Compound & Symmetry & Method & Site-resolved magnetic moment (Pa) [Bohr magnetons] \\
\hline
Rb$_2$Sc$_2$PaSe$_6$ & C2/m, #12 & r²SCAN+rVV10 & 0.95 \\